Simulation summary

Compound, Space group, System, Theory, Remark, Result
clean Ru(0001), -, "reaction [C6H6N]* + Ru(cymene)(chd) → [C6H6N]Ru(cymene)* + chd (Ru(cymene)(chd) = (1,3-cyclohexadiene)(p-cymene)ruthenium) at a full inhibitor layer of aniline (bound by aniline → C6H6N* + ½ H2; 1.9 per nm²), less one molecule per cell,, 1.57 nm² surface unit cell", rev-vdW-DF2//r2SCAN+rVV10, not checked against measurements; the separated products may be too high, "overall reaction energy, separated reactants to separated products -0.84 eV"
gaseous AlH3(NH3), -, name: amminetrihydridoaluminium, ωB97M-V//ωB97X-D3(BJ), -, energy of the relaxed cation relative to the cation at the neutral geometry -1.08 eV
the reaction dmap* + N2H4* → Hdmap* + NH2NH* on Cu(111), -, "Hdmap: 1-dimethylamino-2-propanol, dmap: 1-dimethylamino-2-propoxide", RPBE//rev-vdW-DF2, not checked against measurements, reaction energy with each species adsorbed separately 0.30 eV
"clean Si(001)-2×1, strained by +3.0% in its plane", -, "reaction SiH3CH3(g) → SiH2CH3* + H* (dissociative adsorption) at the two atoms of one dimer (bare Si and bare Si), 2.51 nm² cell", r2SCAN+rVV10, -, "d_Si-Si (new bond, final state) 2.35 angstrom; H-Si internuclear distance across the new bond in the optimized product structure 1.49 angstrom"
reaction Pb(OH)4(g) + e⁻ → Pb(OH)3(g) + OH⁻(g), -, -, CCSD(T)//ωB97X-D3(BJ), not checked against measurements, minimum energy thermochemically required for the reaction at 0 K 0.84 eV
amorphous In-Ga-O with In:Ga = 3:1, -, "O atom (bonded to 4 In; 3.85 Å from the defect) at interstitial H (charge -1; as H on metal; nearest metals In at 1.8 Å, In at 2.0 Å, Ga at 2.8 Å, In at 3.0 Å and Ga at 3.7 Å)", r2SCAN meta-GGA, such values missed their lab check; a learned potential made the glass; usually not the lowest form at this charge, ¹⁷O quadrupolar coupling constant C_Q 2.50 MHz; ηQ 0.60
InGaZnO4 (amorphous), -, "Ga atom (bonded to 4 O; 3.79 Å from the defect) at an O vacancy (charge 0; the missing O was bonded to 1 In, 1 Ga and 1 Zn; nearest metals Zn at 1.7 Å, Ga at 1.7 Å, In at 2.5 Å, Ga at 2.6 Å and In at 2.9 Å)", HSE06 on r2SCAN geometries, such values missed their lab check; a learned potential made the glass; includes a lasting rearrangement of the glass, C_Q(⁷¹Ga) 32.9 MHz
gas-phase dissociative ionization e⁻ + Ti(OtBu)2 → Ti(OtBu) + OtBu⁺ (rearranged) + 2 e⁻, -, -, PBE0-D3(BJ)//ωB97X-D3(BJ), not checked against measurements; a ground state's spin is unsure, minimum energy thermochemically required for the reaction at 0 K 10.99 eV
"H-transfer step from adsorbed CH3C(CH3)NH to the Mo(321) surface, CH3C(CH3)NH* → CH3C(CH3)N* + H*", -, -, harmonic transition-state theory on RPBE//rev-vdW-DF2, -, log10 k_fwd (s⁻¹) at 200 °C 3.2; log10 k_fwd (s⁻¹) at 300 °C 4.9; log10 k_fwd (s⁻¹) at 400 °C 6.2; log10 of the backward rate constant in site⁻¹ s⁻¹ at 300 °C and unit coverages -0.3; log10 of the reactive sticking coefficient at 300 °C -0.9
Si-doped monoclinic HfO2 (P21/c) with 3.12% of cation sites doped and uncompensated O vacancies on 1.56% of O sites, -, "fully relaxed, single Hf31SiO63 SQS", DFT-LDA, not checked against measurements, calculated bandgap energy (counting any defect levels) 2.0 eV
the reaction COH* → CO* + H* on Si-terminated IrSi(011) (axes b < a < c), -, -, harmonic transition-state theory on optB88-vdW//rev-vdW-DF2, the same calculation in rev-vdW-DF2 missed its lab check on barriers, log10 k_fwd (s⁻¹) at 200 °C 6.7; log10 k_fwd (s⁻¹) at 300 °C 7.8; log10 k_fwd (s⁻¹) at 400 °C 8.5; log10 of the backward rate constant in site⁻¹ s⁻¹ at 300 °C and unit coverages -2.3
baddeleyite (zirconia), -, "vacancy on the zirconium sublattice (V_Zr), lowest-energy configuration for each charge state", HSE06 hybrid DFT, not checked against measurements, "relaxation volume in charge state -4 with the Fermi level at the valence band maximum 7.7 Å3; trace of the relaxation volume tensor for q = -4, EF at the CBM 10.0 Å3; slope of defect formation energy vs. (001) biaxial tensile strain, charge state -4, Fermi level at VBM -328 meV/%; ∂E_form/∂ε for [100] uniaxial loading with free lateral relaxation, tensile strain positive, charge -4, Fermi energy at the VBM -181 meV/%"
SnO2 (P42/mnm) with Ta on 2.08% of the Sn sites (5.7×10²⁰ cm⁻³), -, "periodic array of neutral dopants, at the undoped r2SCAN lattice, no spin-orbit coupling", r2SCAN meta-GGA, not checked against measurements, "M_rms·V_cell for dopant scattering of electrons (q = 0.57 Å⁻¹, states 1.07 eV from Ec) 47 eV Å³"
titanium disilicide, Fddd, "Ti excess of 0.2 at.%, cell axes labeled in order of increasing length", RPBE + dilute-defect thermodynamics, the same calculation in r2SCAN missed its lab check on diffusion in compounds, "Ea,eff(V_Si, ∥b, 300 °C), formation + migration 1.99 eV; Ea,eff(V_Ti, ∥b, 300 °C), formation + migration 7.41 eV; effective activation energy for diffusion via Si interstitials along the b axis at 300 °C (formation + migration) 3.40 eV; effective activation energy for diffusion via Ti interstitials along the b axis at 300 °C (formation + migration) 3.22 eV"
gaseous SiBr4⁻, -, "doublet, anion of: silicon tetrabromide", ωB97X-D3(BJ), -, ZPVE 0.107 eV; ω_min (harmonic) 56 cm⁻¹; ω_max (harmonic) 409 cm⁻¹
the gas-phase oxidative addition IrCp(CO) + CH4 → IrH(CH3)Cp(CO), -, -, PW6B95-D3(BJ)//ωB97X-D3(BJ), the same calculation in ωB97M-V missed its lab check on transition metals' reaction enthalpies; strong spin-orbit coupling is left out, ΔrH(298 K) -148.2 kJ mol⁻¹